Computed values

Within PBE, Ge2 Pb2 Sn1 (R3m) is found to have a volume per atom of 34.0 Å^3/atom.
Within LAK, Ge4 Ni4 Pd3 Si1 (I4mm) (+2% biaxial strain in the (001) plane, other dimensions held) is found to have a DOS near E$_F$ (about ±0.4 eV) of 0.404 states/eV per atom.
Fe1 Nb1 Se4 (P$\bar{6}$m2) (+1.2% biaxial strain in the (0001) plane) was studied in LDA, where its DOS near E$_F$ (about ±0.2 eV) equals 0.725 states/eV per atom, its spin polarisation in the vicinity of the Fermi level equals -16.86 % and its largest atomic spin magnetic moment equals 1.574 Bohr magnetons.
Pb2Bi2Se5 (P-3m1) (+2% biaxial strain in the (0001) plane) was studied in r²SCAN+rVV10, where its volume per atom equals 29.4 Å^3/atom.
Within r2SCAN, Al2 Ga2 Ge1 O8 (C2/m) is found to have an electron effective mass m* of 0.34 m0.
Within PBEsol, Mg1 O8 Sc4 Zn1 (F$\bar{4}$3m) is found to have a calculated band gap of 3.54 eV.
C1 Hf4 N3 (Pm$\bar{3}$m) was studied in PBEsol, where its Poisson's ratio (Hill) equals 0.231, its isotropic aggregate V$_P$ equals 6.214 km/s, its v$_t$ (polycrystal) equals 3.676 km/s and its Debye temperature from elastic constants equals 536.6 K.
Hf1 O8 Ti1 Zr2 (Amm2) was studied in PBEsol, where its calculated band gap equals 2.75 eV.
Mg6 S1 Se5 (P3m1) was studied in PBE, where its ΔH$_f$ equals -1.29 eV per atom.
Within PBEsol, SnSiO4 (Cmmm) (-0.5% uniaxial strain along [001]) is found to have a calculated band gap of 2.17 eV.
Ga1 N4 Sc2 Y1 (C2/m) was studied in PBEsol, where its electron effective mass m* equals 0.30 m0.
Within PW91, In1 S4 Sb1 Tl2 (P$\bar{4}$2c) (remark: doubtful: it includes the strain energy of another functional's geometry) is found to have an energy difference ΔE with respect to the I$\bar{4}$2m ordered configuration of -0.048 meV per atom.